Simulation summary

Calculations on a gain peak (mostly the umbrella of CH3 bonded to Si) in the infrared difference spectrum (after less before, reacting groups only, field normal to the surface, 20 cm-1 line width) of the step N-H* + SiMe3(NMe2) → N-SiMe3* + HNMe2 on AlN(10$\bar{1}$0) fully covered with Al–NH$_{2}$ and N–H groups (one adsorbate per top-layer Al or N) (in-plane cell area of 0.9 nm²) with r2SCAN+rVV10 (remark: not checked against measurements; the product may have lower forms) yield an IR intensity gained per cell (single-line equivalent at equal height) of 15 km/mol. With r2SCAN+rVV10, we obtain for a gain peak (mostly the umbrella of CH3 bonded to Si) in the infrared difference spectrum (after less before, reacting groups only, field normal to the surface, 20 cm-1 line width) of the step O-H* + SiMe3Cl → O-SiMe3* + HCl on a-SiO$_{2}$ surface at a coverage of 4.1 OH/nm² (in-plane cell area of 1.5 nm²) (remark: not checked against measurements; one small patch, and a learned potential made the glass; the product may have lower forms) an IR intensity gained per cell (single-line equivalent at equal height) of 21 km/mol. Calculations on a gain peak (mostly the antisymmetric C-H stretch of CH3 bonded to Al) in the infrared difference spectrum (after less before, reacting groups only, field normal to the surface, 20 cm-1 line width) of the step Si-H* + AlMe3 → Si-AlMe2* + CH4 on Si(100)-(2×1), with one H on each dimer atom (1.2 nm² cell) with r2SCAN+rVV10 (remark: not checked against measurements; this method's intensities are noisy on Si and Ge, and weak ones by twofold or more; the product may have lower forms) yield an IR intensity gained per cell (single-line equivalent at equal height) of 18 km/mol. With r2SCAN+rVV10, we obtain for a gain peak (mostly the N-H stretch of weakly hydrogen-bonded NH bonded to two Si) in the infrared difference spectrum (after less before, reacting groups only, field normal to the surface, 20 cm-1 line width) of the step N-H* + SiH2I2 → N-SiH2I* + HI on NH$_{2}$/NH-terminated β-Si$_{3}$N$_{4}$(0001) (6.0 NH$_{2}$ nm⁻², 6.0 NH nm⁻²) (in-plane cell area of 1.5 nm²) (remark: not checked against measurements; the product may have lower forms) an IR intensity gained per cell (single-line equivalent at equal height) of 14 km/mol.